Σ5 (310)[001] symmetric tilt grain boundary in fluorite CoSi2 with Ni at the Si site, with 1.12 solute atoms per square nanometre by r2SCAN meta-GGA (remark: a lower structure may exist) -> minimum Ni-Si distance 2.27 Å, minimum Ni-Co distance 2.41 Å, Bader charge of the Ni solute -0.62 e, grain boundary expansion relative to the clean boundary, measured along the boundary normal -0.01 Å